Computed values

Q: What does DFT (r2SCAN) give for the (100) facet of sodium tetrafluoroaluminate (Cmcm) (outermost layer NaAlF4, subsurface NaAlF4, from the bulk band edges)?
A: The electron affinity is 0.72 eV.

Task: estimate the r2SCAN+U result for the (100) facet of MnO4Sc2 (Fd-3m) (outermost layer a half-occupied layer of Mn, subsurface 2 O, from the bulk band edges).
Answer: ionization potential 5.11 eV

Task: estimate the DFT (r2SCAN) result for a neutral Y-site vacancy in Sn3Y5 (P63/mcm) (4d position, fractional coordinates 1/3, 2/3, 0, yttrium-rich environment).
Answer: formation energy 2.11 eV

Task: estimate the hybrid DFT (HSE06) result for an Al–Hf defect pair (Al_{Zr}–Hf_{Zr}) in m-zirconium dioxide.
Answer: binding energy (positive if they attract) (Al_Zr(0) + Hf_Zr(0) → Al_Zr–Hf_Zr(0)) 0.01 eV and binding energy (positive if they attract) (Al_Zr(-1) + Hf_Zr(0) → Al_Zr–Hf_Zr(-1)) 0.01 eV